{"formula": "Cu2GaY2", "sg": "Cmmm", "xc": "HSEsol", "density of states N(E) averaged over approximately E_F ± 0.2 eV [states/eV per atom]": 0.457}
{"formula": "CuSSe2SnY", "sg": "Cc", "xc": "PBEsol", "cell volume per atom [Å³/atom]": 22.3}